1. alpha-Al2O3 [R-3c], C incorporated on the O sublattice paired with H in an interstitial position, net spin 1 μB at charge 0 and 0 μB at charge -1: DD-r2SCAN (remark: such barriers missed their lab check, and real ones can be far lower) Marcus barrier height for electron trapping at the defect with charge 0 2.03 eV, nonradiative hole capture barrier in the Marcus approximation, charge state -1 before capture 1.46 eV
2. anatase TiO2 [I41/amd], Sn on Ti's site, net spin 1 μB at charge +1 and 0 μB at charge 0: DFT-HSE06 (remark: from an extrapolated curve; such barriers missed their lab check, and real ones can be far lower) Marcus barrier height for electron trapping at the defect with charge +1 0.73 eV
3. Si, substitutional In dopant paired with Ni in an interstitial position, net spin 0 μB at charge +1 and 1 μB at charge 0: HISS (remark: a lower electronic state was found; such barriers missed their lab check, and real ones can be far lower) Marcus barrier height for electron trapping at the defect with charge +1 2.00 eV, classical barrier for hole capture at charge state 0 (configuration-coordinate diagram) 0.00 eV, nonradiative hole capture barrier in the Marcus approximation, charge state 0 before capture 0.00 eV
4. α-quartz SiO2, C incorporated on the Si sublattice paired with F incorporated on the O sublattice, net spin 0 μB at charge +1 and 1 μB at charge 0, in a metastable form at charge 0: DFT-HSE06 (remark: other motions may carry the capture; such barriers missed their lab check, and real ones can be far lower) Marcus barrier height for electron trapping at the defect with charge +1 0.01 eV
5. wurtzite AlN [P63mc], W on Al's site, net spin 2 μB at charge +1 and 3 μB at charge 0: DFT-HSE06 (remark: the spin is unsure; other motions may carry the capture; such barriers missed their lab check, and real ones can be far lower) Marcus barrier height for electron trapping at the defect with charge +1 0.08 eV
6. GaN, P incorporated on the N sublattice paired with a N-site vacancy, net spin 0 μB at charge +3 and 1 μB at charge +2: DFT-HSE06 (remark: one charge is never the lowest (negative U); such barriers missed their lab check, and real ones can be far lower) Marcus barrier height for electron trapping at the defect with charge +3 0.98 eV, classical barrier for hole capture at charge state +2 (configuration-coordinate diagram) 0.04 eV, nonradiative hole capture barrier in the Marcus approximation, charge state +2 before capture 0.04 eV
7. β-Ga2O3, Au incorporated on the Ga sublattice, on the Ga site with 6 O neighbours at a mean 2.00 Å, net spin 0 μB at charge +2 and 1 μB at charge +1: DFT-HSE06 (remark: such barriers missed their lab check, and real ones can be far lower) Marcus barrier height for electron trapping at the defect with charge +2 0.45 eV
8. 4H-SiC [P63mc], Ti incorporated on the Si sublattice paired with H in an interstitial position, on the quasi-cubic site of Si, net spin 0 μB at charge +1 and 1 μB at charge 0: HISS (remark: one charge is never the lowest (negative U); other motions may carry the capture; one vibration describes it poorly; such barriers missed their lab check, and real ones can be far lower) nonradiative hole capture barrier in the Marcus approximation, charge state 0 before capture 0.78 eV
9. m-ZrO2, Ba incorporated on the Zr sublattice, net spin 0 μB at charge 0 and 1 μB at charge -1: DFT-r2SCAN (remark: one charge is never the lowest (negative U); the host also self-traps holes; from an extrapolated curve; such barriers missed their lab check, and real ones can be far lower) nonradiative hole capture barrier in the Marcus approximation, charge state -1 before capture 0.37 eV
10. monoclinic HfO2 [P21/c], W in an interstitial position, net spin 1 μB at charge +3 and 0 μB at charge +2: HISS (remark: the host also self-traps holes; such barriers missed their lab check, and real ones can be far lower) nonradiative hole capture barrier in the Marcus approximation, charge state +2 before capture 2.33 eV
11. zinc-blende GaAs [F-43m], interstitial As, net spin 0 μB at charge +1 and 1 μB at charge 0, in a metastable form at charge 0: DFT-HSE06 (remark: one vibration describes it poorly; from an extrapolated curve; such barriers missed their lab check, and real ones can be far lower) Marcus barrier height for electron trapping at the defect with charge +1 0.05 eV